We ran ωB97X-D3(BJ) on gaseous Zr(MeCp)⁺ (triplet, cation of: (methylcyclopentadienyl)zirconium) and found that its length of the shortest bond between central Zr and ligand C is 2.359 angstrom and its longest Zr–C distance from the central atom to a ligand is 2.451 angstrom.

When gaseous Zr(MeCp)(OMe)⁺ (doublet, cation of: methoxo(methylcyclopentadienyl)zirconium) is calculated with ωB97X-D3(BJ), the length of the shortest bond between central Zr and ligand C is 2.380 angstrom, the longest Zr–C distance from the central atom to a ligand is 2.522 angstrom, the distance between Zr and O is 1.898 angstrom and the MeCp-Zr-O angle is 166 degrees.

We ran ωB97X-D3(BJ) on gaseous ZrCp(OH)2⁺ (singlet, cation of: (cyclopentadienyl)dihydroxozirconium) and found that its length of the shortest bond between central Zr and ligand C is 2.452 angstrom, its longest Zr–C distance from the central atom to a ligand is 2.482 angstrom, its center-to-ligand Zr-O separation is 1.890 angstrom, its Cp-Zr-O angle (min.) is 122 deg, its max ∠(Cp–Zr–O) is 123 deg and its O–Zr–O angle is 115 deg.

When gaseous ZrCp2Cl⁻ (singlet, anion of: chlorobis(cyclopentadienyl)zirconium) is calculated with ωB97X-D3(BJ) (remark: a ground state's spin is unsure), the length of the shortest bond between central Zr and ligand C is 2.380 angstrom, the longest Zr–C distance from the central atom to a ligand is 2.525 angstrom, the distance between Zr and Cl is 2.523 angstrom, the ∠Cl–Zr–Cp is 111 deg and the θ(Cp-Zr-Cp) is 139 deg.

When gaseous Zr(MeCp)2Me(OMe) is calculated with PBE0-D3(BJ), the shortest Zr–C bond distance between the central atom and a ligand is 2.281 angstrom, the d_max(Zr-C), center to ligand is 2.570 angstrom, the coordination bond length Zr-O, central atom to ligand is 1.939 angstrom, the IAO atomic charge at the Zr center is 1.34 e and the central-atom Zr charge from Bader charge analysis is 2.21 e.

When gaseous Zr(allyl)Cl3⁺ (doublet, cation of: (allyl)trichlorozirconium) is calculated with ωB97X-D3(BJ), the length of the shortest bond between central Zr and ligand C is 2.556 angstrom, the longest Zr–C distance from the central atom to a ligand is 2.694 angstrom, the center-to-ligand Zr-Cl separation is 2.281 angstrom, the smallest chlorine–zirconium–chlorine angle is 110 deg, the largest Cl–Zr–Cl bond angle is 113 deg and the smallest Cl-Zr-allyl angle is 103 degrees.

When gaseous Zr(MeCp)2 (name: bis(methylcyclopentadienyl)zirconium) is calculated with ωB97X-D3(BJ), the length of the shortest bond between central Zr and ligand C is 2.427 angstrom, the longest Zr–C distance from the central atom to a ligand is 2.480 angstrom and the MeCp-Zr-MeCp angle is 148 degrees.

We ran ωB97X-D3(BJ) on gaseous ZrCpF⁺ (doublet, cation of: (cyclopentadienyl)fluorozirconium) and found that its length of the shortest bond between central Zr and ligand C is 2.378 angstrom, its longest Zr–C distance from the central atom to a ligand is 2.473 angstrom, its distance between Zr and F is 1.900 angstrom and its Cp–Zr–F bond angle is 176 deg.

When gaseous ZrCpBr⁻ (quartet, anion of: bromo(cyclopentadienyl)zirconium) is calculated with ωB97X-D3(BJ) (remark: a ground state's spin is unsure), the length of the shortest bond between central Zr and ligand C is 2.447 angstrom, the longest Zr–C distance from the central atom to a ligand is 2.452 angstrom, the distance between Zr and Br is 2.630 angstrom and the ∠Br–Zr–Cp is 179 deg.

When gaseous ZrCp2(OiPr)2 is calculated with PBE0-D3(BJ), the shortest Zr–C bond distance between the central atom and a ligand is 2.542 angstrom, the d_max(Zr-C), center to ligand is 2.567 angstrom, the coordination bond length Zr-O, central atom to ligand is 1.955 angstrom, the IAO atomic charge at the Zr center is 1.45 e and the central-atom Zr charge from Bader charge analysis is 2.36 e.

When gaseous ZrCpH3 is calculated with PBE0-D3(BJ), the shortest Zr–C bond distance between the central atom and a ligand is 2.468 angstrom, the d_max(Zr-C), center to ligand is 2.480 angstrom, the coordination bond length Zr-H, central atom to ligand is 1.865 angstrom, the IAO atomic charge at the Zr center is 1.16 e and the central-atom Zr charge from Bader charge analysis is 2.10 e.

We ran ωB97X-D3(BJ) on gaseous ZrCp2Cl2⁺ (doublet, cation of: dichlorobis(cyclopentadienyl)zirconium) and found that its length of the shortest bond between central Zr and ligand C is 2.478 angstrom, its longest Zr–C distance from the central atom to a ligand is 2.596 angstrom, its center-to-ligand Zr-Cl separation is 2.340 angstrom, its Cl–Zr–Cl angle is 100 deg, its lowest value of ∠Cl–Zr–Cp is 107 deg and its θ_max(Cl–Zr–Cp) is 111 deg.

When gaseous ZrCp(OH)3 is calculated with PBE0-D3(BJ), the shortest Zr–C bond distance between the central atom and a ligand is 2.533 angstrom, the d_max(Zr-C), center to ligand is 2.540 angstrom, the coordination bond length Zr-O, central atom to ligand is 1.944 angstrom, the IAO atomic charge at the Zr center is 1.59 e and the central-atom Zr charge from Bader charge analysis is 2.54 e.

When gaseous Zr(MeCp)Br3 is calculated with PBE0-D3(BJ), the shortest Zr–C bond distance between the central atom and a ligand is 2.473 angstrom, the d_max(Zr-C), center to ligand is 2.494 angstrom, the coordination bond length Zr-Br, central atom to ligand is 2.511 angstrom, the IAO atomic charge at the Zr center is 1.14 e and the central-atom Zr charge from Bader charge analysis is 2.16 e.

We ran ωB97X-D3(BJ) on gaseous ZrCp2Me2⁻ (doublet, anion of: bis(cyclopentadienyl)dimethylzirconium) and found that its length of the shortest bond between central Zr and ligand C is 2.353 angstrom, its longest Zr–C distance from the central atom to a ligand is 2.561 angstrom, its C–Zr–C angle is 82 deg, its lowest value of ∠C–Zr–Cp is 105 deg, its θ_max(C–Zr–Cp) is 107 deg and its θ(Cp-Zr-Cp) is 136 deg.